Simulation summary

CuBiS2 (Pnma), at 3 GPa / HSE06 / theoretical band-gap energy: 1.28 eV; vs experiment: CuBiS2 (Pnma) at ambient pressure: band gap 1.65 eV
YbNi2Si2 (I4/mmm) / MACE-MPA-0 (machine-learned potential) / volume: 15.2 Å^3/atom
PbSi3CGe3 (Pmm2), (100) plane strained biaxially by +3.6%, remaining dimensions unchanged / PET-MAD-S 1.6 (machine-learned potential) / softest optical mode frequency at q = 0 (negative if unstable): 78.67 cm-1
2H-tantalum disulfide (P63/mmc), +3% equibiaxial strain in (0001) / r²SCAN+D3(BJ) / relative change in the (0001) interplanar spacing: -0.883 %
MoW2AlN4 (P3m1) / PET-OMat-S (machine-learned potential) / single-crystal elastic constant C44: 46.05 GPa / ν (Hill average): 0.390 / longitudinal wave speed cL in a polycrystal: 5.865 km/s / shear sound speed (polycrystalline): 2.493 km/s / Debye temperature from elastic constants: 371.0 K
Lu2S2BrI (Pmm2) / r²SCAN+rVV10 / electron effective mass m*: 0.58 m_0
In4I2BrCl (Cm) / WC / max. Γ phonon freq. (computed cell): 195.8 cm-1
InGa3N2As2 (R3m) / PBEsol / volume: 17.7 Å^3/atom
RhAgCu4 (P4/mmm) / PBEsol / softest optical mode frequency at q = 0 (negative if unstable): 87.53 cm-1
ordered AlP0.25As0.75 (Pmm2), -1.5% uniaxial strain parallel to [001] / PET-MAD-S 1.6 (machine-learned potential) / volume: 22.2 Å^3/atom
Mo2TiSe6 (C2/m) / rev-vdW-DF2 / volume: 21.6 Å^3/atom
Hf2NbIn (P4/mmm) / vdW-DF-cx / volume: 20.3 Å^3/atom
Hf2WIn (P4/mmm) / PET-OMat-S (machine-learned potential) / volume: 20.3 Å^3/atom
Hf2TiS3 (P-62c) / PET-OMAD-S (machine-learned potential) / B0: 151 GPa
molybdenum monocarbide (Cmcm) / PBEsol / theoretical band-gap energy: 0.00 eV; vs experiment: MoC (NaCl type, Fm-3m): band gap 0 eV (a metal, no gap)
Ba2BeN2 (I4/mmm), -1.5% uniaxial strain parallel to [100] / PBEsol+D3(BJ) (remark: doubtful) / average electronic part of the relative permittivity: 6.896 / mean long-wavelength refractive index: 2.626
CrNi4 (I4/m) / PET-OMat-S (machine-learned potential) / volume: 10.8 Å^3/atom
Ru5Ge (P2/m), +2% uniaxial strain parallel to [010] / HISS / electronic density of states near the Fermi level (within about 0.2 eV): 0.648 states/eV per atom / strain energy: 4.266 meV/atom / uniaxial stress σ (positive in tension): 5.546 GPa
C3Ge2Si (Imm2) / PBEsol / Debye temperature from elastic constants: 769.2 K
PdSiTe (F-43m), with the lattice vectors of PdGeTe / HSE06 / theoretical band-gap energy: 0.00 eV
Ti2NbTa3N6 (R3) / r²SCAN+SOC / volume: 10.5 Å^3/atom
hexagonal diamond silicon (P63/mmc), applied [1-100]–[0001] shear of +3% / HSE06 / theoretical Eg^dir: 1.638 eV / strain energy: 3.041 meV/atom / shear stress τ: 1.615 GPa; vs experiment: unstrained Si (Fd-3m): smallest direct gap 3.4 eV (298 K, at Γ)
SrSn2Se3 (P-3m1) / WC / volume: 27.9 Å^3/atom
ordered Ge0.25Si0.75 (Pmmn), +1.5% equibiaxial strain in (001) / PBEsol on HSE06 bands + spin-orbit coupling (remark: doubtful) / isotropically averaged electron mobility μe at 300 K: 2228 cm²/(V s) / directionally averaged electron mobility in the plane of the applied strain at T = 300 K: 3098 cm²/(V s) / out-of-plane electron mobility at 300 K under in-plane strain: 487.4 cm²/(V s) / directionally averaged hole mobility at 300 K: 5202 cm²/(V s) / in-plane averaged hole mobility μh (strained plane, T = 300 K): 4685 cm²/(V s) / hole mobility perpendicular to the strained plane at 300 K: 6236 cm²/(V s)